r2SCAN predicts that a cubic AcAuPb(100) slab (space group F-43m) has a work function of 3.44 eV.
r2SCAN predicts that tetragonal Ba2ZnGe2O7 (space group P-421m) has an atomic volume of 16.2 Å3/atom.